| compound | symmetry | case | method | remark | result |
|---|---|---|---|---|---|
| TaIrSi | F4̄3m | -4.5% strain along [111], no Poisson relaxation | PET-MAD-S 1.6 (machine-learned potential) | - | energy relative to the unstrained cell 41.70 meV/atom; uniaxial stress, positive in tension -17.82 GPa |
| InAl3P3Sb | Pmm2 | -3% biaxial strain in the (001) plane | DFT (r2SCAN) | - | energy relative to the unstrained cell 16.07 meV/atom; mean in-plane stress, positive in tension -3.723 GPa |
| orthorhombic BaSi2 | Pnma | -0.8% biaxial strain in the (010) plane | SG4 | - | energy relative to the unstrained cell 0.799 meV/atom; mean in-plane stress, positive in tension -0.556 GPa |
| Be₂CdZn₃Te₆ | P3m1 | +1.5% [11̄00]/[112̄0] shear strain | PET-OMat-S (machine-learned potential) | - | energy relative to the unstrained cell 0.430 meV/atom; shear stress 0.336 GPa |
| CdZn4Se2Te3 | R3m | +2% uniaxial strain along [1-100], other dimensions held | DFT (r2SCAN) | - | energy relative to the unstrained cell 2.836 meV/atom; uniaxial stress, positive in tension 1.624 GPa |
| Cd5Hg3S8 | P3m1 | -3% biaxial strain in the (0001) plane | PET-MAD-S 1.6+D3(BJ) (machine-learned potential) | - | energy relative to the unstrained cell 12.28 meV/atom; mean in-plane stress, positive in tension -2.574 GPa |
| NaIn₂GaI₄ | P2/m | uniaxial strain ε = -0.75% along [001] | rev-vdW-DF2 | - | energy relative to the unstrained cell 0.092 meV/atom; uniaxial stress, positive in tension -0.095 GPa |
| gamma-InSe | R3m | +3.38% [11̄00]/[112̄0] shear strain | r²SCAN+D3(BJ) | - | energy relative to the unstrained cell 2.518 meV/atom; shear stress 0.809 GPa |
| Mn2Co3Al | Cmmm | +2.25% biaxial strain in the (100) plane | MACE-MPA-0 (machine-learned potential) | - | energy relative to the unstrained cell 11.75 meV/atom; mean in-plane stress, positive in tension 6.776 GPa |
| Cs₃Bi₂Br₉ | P3̄m1 | under biaxial strain of +3% in the (0001) plane, other dimensions fixed | DFT-PBEsol | - | energy relative to the unstrained cell 4.727 meV/atom; mean in-plane stress, positive in tension 0.594 GPa |
| Pt₂SSe | P4̄m2 | uniaxial strain ε = -2% along [110] | SG4 | - | energy relative to the unstrained cell 0.732 meV/atom; uniaxial stress, positive in tension -0.574 GPa |
| CaGaAlSe₂S₂ | P2₁ | under biaxial strain of +1.6% in the (010) plane, other dimensions fixed | DFT (r2SCAN) | - | energy relative to the unstrained cell 4.781 meV/atom; mean in-plane stress, positive in tension 1.878 GPa |
| CsTiO₆Cl | P312 | under biaxial strain of -2.4% in the (0001) plane | PET-OMAD-S (machine-learned potential) | - | energy relative to the unstrained cell 13.90 meV/atom; mean in-plane stress, positive in tension -6.289 GPa |
| O1-NiO2 | P-3m1 | -0.75% uniaxial strain along [1-100] | rev-vdW-DF2 | - | energy relative to the unstrained cell 0.561 meV/atom; uniaxial stress, positive in tension -2.301 GPa |
| HfTiSi₂S₈ | I4̄m2 | -2.25% strain along [100], no Poisson relaxation | PET-MAD-S 1.6 (machine-learned potential) | - | energy relative to the unstrained cell 4.454 meV/atom; uniaxial stress, positive in tension -3.231 GPa |
| Zn₅S₃Te₂ | C2 | uniaxial strain ε = -1.5% along [010] | Stillinger-Weber (force field) | - | energy relative to the unstrained cell 1.154 meV/atom; uniaxial stress, positive in tension -1.050 GPa |
| InS | Pnnm | -1.6% biaxial strain in the (001) plane | DFT-PBEsol | doubtful: it relaxed to a cell whose proportions differ from the given one's by over 8% | energy relative to the unstrained cell 3.957 meV/atom; mean in-plane stress, positive in tension -1.646 GPa |
| AlNbO₄ | Pnc2 | uniaxial strain ε = +2.4% along [100] | TM | - | energy relative to the unstrained cell 5.372 meV/atom; uniaxial stress, positive in tension 7.394 GPa |
| GaAl5PAs5 | P3m1 | +2.4% biaxial strain in the (0001) plane | PET-OMAD-S (machine-learned potential) | - | energy relative to the unstrained cell 12.29 meV/atom; mean in-plane stress, positive in tension 3.503 GPa |
| NbW₂Mo₉ | Immm | under biaxial strain of +1.5% in the (010) plane | HISS | doubtful | energy relative to the unstrained cell 10.46 meV/atom |
| montroydite (HgO) | Pnma | under biaxial strain of +2% in the (001) plane, other dimensions fixed | rVV10 | doubtful: two programs disagree under rVV10 | energy relative to the unstrained cell 4.887 meV/atom |
| Ca2Ti2SnSiO10 | C2 | +0.75% biaxial strain in the (010) plane | PET-OMAD-S (machine-learned potential) | - | energy relative to the unstrained cell 0.758 meV/atom; mean in-plane stress, positive in tension 1.324 GPa |
| Au₃Cu | Pm3̄m | under biaxial strain of -1% in the (110) plane | EAM (force field) | - | energy relative to the unstrained cell 1.828 meV/atom; mean in-plane stress, positive in tension -1.867 GPa |
| delafossite AgInO2 | R-3m | -1% uniaxial strain along [11-20] | DFT-PBEsol | - | energy relative to the unstrained cell 0.606 meV/atom; uniaxial stress, positive in tension -1.332 GPa |
| Be₂CdZn₂S₅ | R3m | under biaxial strain of +2% in the (112̄0) plane | r²SCAN+D4 | - | energy relative to the unstrained cell 7.179 meV/atom; mean in-plane stress, positive in tension 3.086 GPa |
| YGaAl₃N₅ | Imm2 | under biaxial strain of +1% in the (100) plane | DFT (LDA) | - | energy relative to the unstrained cell 2.702 meV/atom; mean in-plane stress, positive in tension 3.809 GPa |
| P | Amm2 | under biaxial strain of +2% in the (001) plane, other dimensions fixed | r²SCAN+D3(BJ) | - | energy relative to the unstrained cell 6.069 meV/atom; mean in-plane stress, positive in tension 2.281 GPa |
| Sb₂S₂Te | R3̄m | under biaxial strain of +0.75% in the (0001) plane | PBEsol+D3 | - | energy relative to the unstrained cell 0.777 meV/atom; mean in-plane stress, positive in tension 0.639 GPa |
| CsBrF₂ | Pnnm | under biaxial strain of +1.5% in the (010) plane | DFT (r2SCAN) | - | energy relative to the unstrained cell 0.797 meV/atom; mean in-plane stress, positive in tension 0.299 GPa |
| BaZrAsPO₈ | Cm | under biaxial strain of -2.4% in the (001) plane, other dimensions fixed | DFT (r2SCAN) | - | energy relative to the unstrained cell 9.287 meV/atom; mean in-plane stress, positive in tension -4.137 GPa |
| KBiO₂ | C2/c | under biaxial strain of +2% in the (010) plane | DFT (LDA) | doubtful: it relaxed to a cell whose proportions differ from the given one's by over 8% | energy relative to the unstrained cell 5.360 meV/atom; mean in-plane stress, positive in tension 2.450 GPa |
| Cu2InGaTe4 | I-42m | +1.5% biaxial strain in the (001) plane, other dimensions held | PET-MAD-S 1.6 (machine-learned potential) | - | energy relative to the unstrained cell 4.213 meV/atom; mean in-plane stress, positive in tension 1.512 GPa |